Computed values

## Al$_4$GaAs$_5$(100) slab (space group Imm2), 8.0 Å film
DFT-PBE results
calculated band gap: 1.2 eV

## Ta$_2$O$_5$(010) slab (space group Pmmn), 13.0 Å film
rev-vdW-DF2 results
calculated band gap: 1.0 eV
expt.: bulk Ta2O5 (phase not stated): band gap 4.0 eV (approximate)

## Ba$_4$F$_4$BrClI$_2$ (space group I4mm)
DFT-r2SCAN results
calculated band gap: 5.0 eV

## ZnCd$_4$S$_3$Se$_2$(100) slab (space group Imm2), 4.1 Å film
optB86b-vdW results
calculated band gap: 2.1 eV

## rutile WO$_2$ (space group P4$_2$/mnm)
DFT (LDA) results
calculated band gap: 0.0 eV

## SiC (space group C2)
DFT-PBEsol results
calculated band gap: 0.0 eV
expt.: SiC (phase not stated): band gap 3.23 eV (one of several polytypes)

## NiPdGe (space group P4/nmm)
DFT-PBEsol results
calculated band gap: 0.0 eV

## NbVO5 (space group Cm), (010) surface, 3.7 Å film
DFT-HSE06 results
calculated band gap: 3.7 eV

## orthorhombic Sb$_2$Se$_3$ (space group Pnma), 2D sheet, 1 layer
TPSS results
calculated band gap: 0.9 eV
expt.: bulk Sb2Se3 (Pnma): band gap 1.2 eV (300 K)

## Sn2GeSe6 (space group C2/m), sheet, 1 layer
HSE06@PBE results
calculated band gap: 1.0 eV

## MgKAs(11$\bar{2}$0) slab (space group P6$_3$mc), 8.9 Å film
HSE06@PBE results
calculated band gap: 1.2 eV

## ZrGeO$_4$ (space group I$\bar{4}$m2)
DFT-PBEsol results
calculated band gap: 2.7 eV

## bcc Nb
PW91 results
calculated band gap: 0.0 eV
expt.: band gap 0 eV (a metal, no gap)

## RbFeMo2O8 (space group P-3m1), (10-10) surface, 4.9 Å film
DFT (LDA) results
calculated band gap: 0.0 eV

## orthorhombic MgSiN$_2$(010) slab (space group Pna2$_1$), 16.2 Å film
HSE06@PBE results
calculated band gap: 4.3 eV
expt.: bulk MgSiN2 (Pna21): band gap 5.6 eV (X-ray emission and absorption)

## Sc$_2$O$_3$ (space group R$\bar{3}$c)
SCAN results
calculated band gap: 4.8 eV
expt.: Sc2O3 (Ia-3): band gap 5.9 eV (single crystal)